Computed values

With anisotropic Eliashberg theory in PBEsol, we obtain for Ti3RhH4 (P4/mmm) a T_c obtained by solving the anisotropic Eliashberg equations of 1.0 K. With r2SCAN+rVV10, we obtain for KSn(OH)3 (R3) a calculated band gap E_g of 3.38 eV. With r²SCAN, we obtain for NaMoO3 (P6_3/mmc) a volume per atom of 12.7 Å³ per atom. Calculations on PbTiF6 (F-43m) with r²SCAN yield a volume per atom of 15.2 Å³ per atom. Calculations on K2TiH6 (R32) with r²SCAN yield a calculated band gap E_g of 3.25 eV. With rev-vdW-DF2, we obtain for NaCaCu2O4 (Amm2) a net magnetic moment μ of 0.00 Bohr magnetons per atom. With r²SCAN, we obtain for LiGeCl3 (R-3) a maximum zone-center phonon frequency without the nonanalytic correction of 322 cm^-1, a dominant Raman peak position (120–400 cm⁻¹ window) of 318 cm^-1, a scattering efficiency S of the strongest band at Raman shifts from 120 to 400 cm⁻¹ of 216.8 10⁻⁹ per cm and steradian, a Raman efficiency summed over all non-longitudinal modes between 120 and 400 cm⁻¹ of 507.0 10⁻⁹ per cm and steradian and an integrated intensity of the strongest Raman peak between 120 and 400 cm⁻¹ relative to the whole spectrum of 29 %. With phonons alone in r2SCAN, at 300 K, we obtain for LiMgIrAl (R-3m) an electron mean free path λ at 300 K (r2SCAN) of 14.8 nm. With HSE06+D3, we obtain for GaSeBr (R3m) an enthalpy of formation of -0.81 eV per atom. With r²SCAN, we obtain for CdGaPS (R3m) a net magnetic moment μ of 0.00 Bohr magnetons per atom. Calculations on Ti2MoGa (Fm-3m) with isotropic Eliashberg theory in PBEsol yield an isotropic Migdal–Eliashberg critical temperature of 0.0 K. With HSE, we obtain for orthorhombic BaCu2S2 a calculated band gap E_g of 2.07 eV. Experimentally, BaCu2S2 (Pnma) has a band gap of 2.3 eV (α).